DFT results

With r²SCAN+rVV10, we obtain for a PbSb₂Te₄(10-110) slab (R-3m, No. 166) (Te termination above Sb, from the bulk band edges) an ionization potential (IP) of 4.50 eV.

Calculations on an Al_Si center in Al₂Si₂O₇ (C2/m, No. 12) with HSE06 (remark: The perfect crystal gains by a distortion that a defect or a carrier set off in another calculation, so it is probably unstable at 0 K, and these numbers are for the undistorted form) yield a (−1/0) thermodynamic transition level above the valence band edge of 1.69 eV and a (−1/0) thermodynamic transition level below the conduction band edge of 5.60 eV.

Calculations on a V_Cd center in Mg₂Cd₂TeSe₃ (C2, No. 5) with r²SCAN+rVV10 with HSE06 band edges yield a (−2/−1) thermodynamic transition level above the valence band edge of 1.59 eV and a (−2/−1) thermodynamic transition level below the conduction band edge of 0.79 eV.

With r²SCAN+rVV10, we obtain for the (10-2) surface of Bi3SbS6 (P21/m) (ending in S over SbS) a γ_surf of 0.29 J/m².

With r²SCAN+rVV10, we obtain for a self-trapped electron in Tl3Cu3Ta2S8 (C2) (remark: no self-trapped carrier was found) an energy gain upon self-trapping of 0.00 eV.

With HSE06, we obtain for a Ba₂SrWO₆(01-12) slab (R-3, No. 148) (2 O termination above SrW, from the bulk band edges) an ionization potential (IP) of 6.27 eV.

With r²SCAN, we obtain for the (010) surface plane of BaMoO₃(SeO₃) (P2₁/c, No. 14) (half a layer of O termination above O, Mo, half a layer of O and Se, from the bulk band edges) an ionization potential (IP) of 7.98 eV.

Calculations on a B1 calcium telluride(110) slab (CaTe termination above CaTe, from the bulk band edges) with r²SCAN+rVV10 yield an ionization potential (IP) of 4.82 eV.

Calculations on a V_O center in barium dititanate (Pnma, No. 62) (Wyckoff position 4c at (0.27, 0.25, 0.72)) with r²SCAN with HSE06 band edges (remark: further charges may be stable) yield a no. of unpaired e⁻ (charge +2) of 0.00, a no. of unpaired e⁻ (charge +1) of 1 and a no. of unpaired e⁻ (charge 0) of 0.00.

Calculations on a neutral V_Cs center in Cs₂CaF₄ (I4/mmm, No. 139) (μ_Cs at the Cs-rich limit) with r²SCAN yield an E_form of 6.63 eV.

With r²SCAN, we obtain for an ordered inverse spinel magnesium orthotitanate(001) slab (half a layer of Mg termination above O, from the bulk band edges) an electron affinity (EA) of 2.56 eV.

With r²SCAN, we obtain for the (01-12) surface of CuGePSe (R3m) (ending in CuGe over PSe) a work function φ of 5.20 eV.